RPBE ΔSCF on r²SCAN+rVV10 geometries predicts that a surface Ni atom (bonded to 6 Al and 4 Ni, and to Si of the adsorbate; 0.2 Å below the adsorbate-free surface's top heavy atom) beside intact adsorbed SiF4 on bare NiAl(110) surface (coverage = 1.08/nm2) (remark: its lab check passed, but had no case like this; partly dissociated, with a bond stretched by over 18%) has a binding energy of the Ni 2p3/2 photoemission line (zero at the Fermi level, calibrated using one measured line) of 853.31 eV and a Ni 2p3/2 CLS relative to the substrate component of 0.44 eV.
rev-vdW-DF2 with HSE06 band edges predicts that a substitutional Mn impurity at the Ga site (Mn_{Ga}) in monoclinic gallium oxide (4i site, CN = 6 (O), d_avg = 2.00 Å, each μ equal to that of the pure element) (remark: not checked against measurements) has a defect formation enthalpy with the Fermi energy at midgap of -0.20 eV and a defect charge state q (E_F at midgap) of 1 e.